DFT results

SrNiCu₃ (No. 63) | r²SCAN | formation energy: 0.0 eV/atom
AgFeBr5 (C2/c) | r2SCAN+U+rVV10 | formation energy: -0.4 eV/atom
In5Bi2Te (Cm) | r2SCAN+rVV10 | formation energy: -0.1 eV/atom
La₂MoSiO₈ (No. 14) | r²SCAN | formation energy: -3.2 eV/atom
MoPdPt (Pmmm) | r²SCAN | formation energy: -0.2 eV/atom
Sc₄NS (No. 12) | r²SCAN | formation energy: -1.4 eV/atom
Na₂MgCo₃O₈ (No. 12) | r2SCAN+U | formation energy: -1.5 eV/atom
YRhO₃ (No. 15) | r²SCAN | formation energy: -2.4 eV/atom
BaCaTe₂ (No. 160) | r2SCAN+rVV10 | formation energy: -1.9 eV/atom
aluminum iodate (No. 173) | r²SCAN | formation energy: -0.9 eV/atom
Al16Si2B6O37 (C2/m) | r²SCAN | formation energy: -3.1 eV/atom
Sr₂PdMoO₆ (No. 12) | r²SCAN | formation energy: -2.3 eV/atom
Sr₂Pt₃CuGa₄ (No. 115) | r²SCAN | formation energy: -0.8 eV/atom
La₆Ru₂IrAu (No. 146) | r²SCAN | formation energy: -0.5 eV/atom
CsBaFe₂Cl₈ (No. 12) | r2SCAN+U+rVV10 | formation energy: -1.7 eV/atom
PuWN₃ (No. 40) | r²SCAN | formation energy: -1.1 eV/atom
Li2Cu2UTe4 (C2/m) | r2SCAN+rVV10 | formation energy: -0.7 eV/atom
silicon dioxide (No. 2) | r²SCAN | formation energy: -3.0 eV/atom; vs observed: SiO2 (phase not stated): formation enthalpy -910.9 kJ/mol (298.15 K, solid)
TiVRu (No. 63) | r²SCAN | formation energy: -0.5 eV/atom
CuAs₂F₈ (No. 12) | r2SCAN+rVV10 | formation energy: -2.1 eV/atom
Sr₂CaPuO₆ (No. 14) | r2SCAN+U | formation energy: -3.1 eV/atom
CrZrVO6 (P42nm) | r2SCAN+U | formation energy: -2.8 eV/atom
Ag2Zn (I4/mmm) | r²SCAN | formation energy: 0.0 eV/atom
C₁₁H₈Cl₂N₂OS (No. 2) | r2SCAN+rVV10 | formation energy: -0.1 eV/atom